1. Ba₂Bi₂O₇ in Imma: r2SCAN cell volume per atom 16.5 A^3/atom
2. CaNiAl₄Ge₂ in R3̄m: PET-OMat-S (machine-learned potential) compression modulus 67 GPa
3. FeIr₄ in C2/m, biaxially strained by -1% in the (001) plane: HSE06 density of states within about 0.4 eV of the Fermi energy 0.505 states/eV per atom, maximum atom-resolved spin moment 3.529 μ_B
4. CaSnSb₂O₈ in C2/m, lattice fixed to that of SrSnSb₂O₈: HSE06 calculated electronic band gap 3.03 eV
5. SrMg₃SnN₄ in Cm: r2SCAN compression modulus 108 GPa
6. Li₂Ta₂SeS₃ in P3m1: PBEsol harmonic mean of the directional hole effective masses 0.627 m_e, modulus of rigidity (Hill average) 61.83 GPa, E_VRH 150.1 GPa, single-crystal elastic constant C11 204.9 GPa, single-crystal elastic constant C12 49.82 GPa
7. B2 RhAl in Pm-3m, -0.75% biaxial strain in the (001) plane: mBEEF density of states within about 0.2 eV of the Fermi energy 0.261 states/eV per atom, mean Fermi velocity ⟨v_F⟩ 5.623 10⁵ m/s, elastic strain energy 1.974 meV per atom, average in-plane normal stress (+ tensile, − compressive) -2.832 GPa
8. Rh₃Ru₅ in P2/m, external pressure of 4 GPa: r2SCAN distance from Ru to its farthest first-shell neighbor 2.684 angstrom, ΔV/V_0 -1.221 %
9. AgAu3Hg4S4 in P-1, +3% biaxial strain in the (100) plane: PBEsol calculated electronic band gap 0.22 eV
10. CrAu₄ in I4/m, parallel (FM) spin order: LDA cell volume per atom 15.9 A^3/atom
11. ZrTiTa₁₂W₂ in Fm3̄, +1% strain applied along the [110] axis: r2SCAN volumetric mass density 15.17 g/cc, average nearest-neighbor distance 2.694 angstrom, d_min(W–first shell) 2.924 angstrom, distance from W to its farthest first-shell neighbor 2.970 angstrom, mean ε_trans -0.382 %
12. CsNa₅As₂ in Immm: PBEsol softest optical mode frequency at q = 0 (negative if unstable) 29.82 1/cm